Within DFT (PBEsol), the Ta2WCo9 (0001) surface in No. 164 (18.6 Å thick film) is found to have a mean distance to the nearest neighbour of 2.483 Å, a distance between the film's outermost nuclei of 16.44 Å and a shortest distance between two atoms of 2.422 Å. Within DFT (PBEsol), a Zr substitutional (site 1 of 2) in 4H-elemental silver in No. 194 (1-in-36 replacement) is found to have a density of states within about 0.4 eV of the Fermi level of 0.333 states/eV per atom. Within r2SCAN meta-GGA, Pb substituting for Sn in Na2CoSnO4 in P2/m (1 in 4) is found to have a substitution energy of 2.63 eV. the NbMnRuIr (110) surface in No. 216 (4.4 Å thick film) was studied in TM, where its net magnetic moment equals 0.95 μB per atom.